Simulation summary

compound, space group, case, functional, remark, result
ZnAuSc2, P4/mmm, -, HSE06, -, density of electronic states g(E) within roughly 0.2 eV on either side of the Fermi level 0.316 states/eV per atom; ⟨vF⟩ 5.066 10⁵ m/s
La2Mn2O3Te2, I4/mmm, -, MACE-MPA-0 (machine-learned potential), without LO-TO splitting, highest optical phonon frequency at Γ 434 cm^-1
ordered Zr0.25Ti0.75Si, Cm, -, PET-MAD-S 1.6 (machine-learned potential), -, heat of formation -0.81 eV per atom
Be4Si3CN8, C2, "uniaxial strain ∥ [001]: -3.6%, transverse dimensions constant", EV93, -, theoretical minimum direct band gap 3.919 eV
HfPbGe2O8, Cmmm, -, PBEsol, -, heat of formation -1.94 eV per atom
AuGe2SiP4, Fmm2, -, SevenNet-0 (machine-learned potential), without LO-TO splitting, highest optical phonon frequency at Γ 369 cm^-1
Al3Cu3Ag2, R32, -, HSE06, -, atomic volume 14.7 Å3/atom
Ga3AuCa2, Cm, "ε_[001] = -1.6%, uniaxial", r2SCAN, -, longest Ga bond length in the first coordination shell 3.320 Å; average transverse strain 0.331 %
GaHfSi, Imma, -, HSE06, -, heat of formation -0.19 eV per atom
MoNa2Br6, R-3, "ε_[11-20] = -1.5%, uniaxial", r²SCAN+rVV10, -, c-axis lattice parameter 17.93 Å; ρ 4.067 g/cm^3; mean nearest-neighbor separation 2.627 Å; shortest Br nearest-neighbour distance 2.551 Å; longest Br bond length in the first coordination shell 2.953 Å; average transverse strain 0.468 %
Sn3As2S6, P-3, -, LDA, -, theoretical band gap 0.00 eV
ZnRhPtTi, I-4m2, in the TiPtNiZn lattice, LDA, -, density of electronic states g(E) within roughly 0.2 eV on either side of the Fermi level 0.408 states/eV per atom; ⟨vF⟩ 5.731 10⁵ m/s
cubic CaF2, -, in the CdF2 lattice, PBEsol, -, mean nearest-neighbor separation 2.335 Å; avg. NN distance at the Ca site (8 neighbors) 2.335 Å
InPO2, R-3m, -, LDA, -, atomic volume 13.6 Å3/atom
YLaSbN2, I4mm, -, PBEsol, -, out-of-plane (c-axis) ρλ product 33.73 10⁻¹⁶ Ω m²
PdRb2AsP, P21/m, "(001) biaxial strain, ε = +1.2%", PBEsol, doubtful, static dielectric constant ε0 12.8